Computed values

wurtzite ZnO in P63mc, K on Zn's site, charge 0, spin 1/2, about Cs symmetry, nucleus: Zn with 4 O at 1.95 to 1.98 Å, 3.32 Å from the atom with the most spin by HSE06 -> ⁶⁷Zn quadrupolar coupling constant C_Q -3.59 MHz, η_EFG 0.43, local spin population from Voronoi analysis -0.002 electrons, PAW-sphere s spin population of the atom -0.001 electrons, net p-electron spin within the atom's projector augmented-wave sphere -0.001 electrons